{"formula": "InAlN2", "sg": "#33", "case": "+2% [010] uniaxial strain", "xc": "r²SCAN", "lattice constant a [Å]": 5.674, "lattice constant b [Å]": 6.780, "lattice constant c [Å]": 5.338, "density [g/cm³]": 5.494, "mean distance to the nearest neighbour [Å]": 1.960, "shortest distance from N to its first shell of neighbours [Å]": 1.890}
{"formula": "KLi2BN2", "sg": "#139", "xc": "PET-OMat-S (machine-learned potential)", "formation energy [eV per atom]": -0.77}
{"formula": "Sc3V3Bi2", "sg": "#38", "case": "at 2 gigapascals", "xc": "PET-OMAD-S (machine-learned potential)", "volume [Å³ per atom]": 18.6}
{"formula": "Li2ThN2", "sg": "#147", "xc": "r²SCAN", "lowest optical phonon at the zone centre (negative if imaginary) [cm⁻¹]": 24.64, "mean electronic relative permittivity": 6.314, "long-wavelength refractive index (mean over directions)": 2.513, "birefringence (extraordinary less ordinary index)": -0.373}
{"formula": "K2LuCuI6", "sg": "Fm-3m", "xc": "GGA-PBEsol", "remark": "without LO-TO splitting", "highest zone-center phonon frequency [cm⁻¹]": 146}
{"formula": "Ga2SeS", "sg": "#187", "xc": "r²SCAN+rVV10", "volume [Å³ per atom]": 23.0}
{"formula": "Al3PAs2", "sg": "#156", "case": "under biaxial strain of +1.2% in the (0001) plane", "xc": "GGA-PBEsol", "volume [Å³ per atom]": 22.5}
{"formula": "ScGa2Sb3Te9", "case": "2D sheet", "xc": "DFT-LDA", "remark": "doubtful", "work function [eV]": 5.33}
{"formula": "Mg6S5Te", "sg": "#156", "xc": "GGA-PBE", "mean electron effective mass [electron masses]": 0.26}
{"formula": "rock-salt zirconium monosulfide", "xc": "GGA-PBEsol", "density [g/cm³]": 5.965, "mean distance to the nearest neighbour [Å]": 2.579, "lattice constant a [Å]": 5.159, "mean distance from the Zr site to its 6 nearest neighbours [Å]": 2.579, "experiment": "a = 5.25 Å (cF8)"}
{"formula": "PtAl7", "sg": "#65", "xc": "EAM (force field)", "bulk modulus [GPa]": 86}
{"formula": "TiMoCo6", "sg": "#187", "xc": "MACE-MPA-0 (machine-learned potential)", "lowest optical phonon at the zone centre (negative if imaginary) [cm⁻¹]": 116.8}